Calculated properties

Calculations on an O atom (of a hydroxyl; neighbours Ga at 2.03 Å (which has 5 O), In at 2.22 Å (6 O), In at 2.23 Å (5 O); H at 0.963 Å; 0.96 Å from the defect) at interstitial H (charge +1; as a hydroxyl; nearest metals Zn at 2.4 Å, Ga at 2.5 Å, Ga at 2.5 Å, In at 2.7 Å and In at 2.8 Å) in amorphous mixed oxide of indium, gallium and zinc in the atomic proportions 1:4:1 with LAK ΔSCF on r2SCAN geometries (remark: a learned potential made the glass; without the cell's charged background, about 0.2 eV higher per unit of positive charge) yield a core-level O 1s binding-energy shift (relative to its element's mean in the defect-free film) of 1.82 eV.
Calculations on TiO2:Al,Mo (rutile, 2 Al_Ti + 1 Mo_Ti in 16 f.u.) (most favourable arrangement found, vanishing stress tensor, Fmm2, reference rutile axes a ≤ b, single domain at 0 K, mechanically clamped) with LDA (remark: the same calculation in r2SCAN+rVV10 missed its lab check; functionals disagree on whether it's polar; undoped rutile TiO2 comes out much too soft) yield a mean static permittivity of 173, a static permittivity along a of 168, a static permittivity along b of 168 and a static permittivity along c of 184.